First-principles data

Eu2Ag2Al (space group Immm)
functional: HSE
net magnetic moment: 2.88 μB per atom